Simulation summary

According to DFT (PBE), the (11-20) surface of rhombohedral In2CTe (space group R3m) (t_film = 4.0 Å) has a conduction band minimum below the vacuum level of 3.96 eV. At the DFT (LDA) level, the (11-20) surface of trigonal GeSi2 (space group P3m1) (slab thickness 5.9 Å, H-passivated) shows a conduction band minimum below the vacuum level of 3.13 eV. At the DFT (PBE) level, monoclinic Al5PtCuNi2Ir (space group Cm) shows a ΔE_f of -0.62 eV/atom. At the DFT (PBEsol) level, a neutral H interstitial in Cu (space group Fm-3m) (27-atom cell, from the pure elements) shows a defect formation energy of 0.32 eV.